## BaCaSn [Pnma]
r²SCANh results
calculated smallest valence-to-conduction band separation at the same k-point: 0.91 eV
crystal density: 4.30 g/cc
E_hull (compound itself excluded from the hull): -62 meV atom⁻¹

## monoclinic Ag2O5RuSc [Cm]
r2SCAN results
crystal density: 6.14 g/cc
E_hull (compound itself excluded from the hull): 20 meV atom⁻¹
atomization energy per atom: 4.90 eV/atom
Fermi-level density of states: 0.17 per eV per atom

## rhombohedral O2ScY [R-3m]
r2SCAN results
V/N: 15.6 Å3/atom

## monoclinic Lu2O5Ru [P21/c]
r2SCAN results
crystal density: 9.30 g/cc
E_hull (compound itself excluded from the hull): 100 meV atom⁻¹
atomization energy per atom: 6.42 eV/atom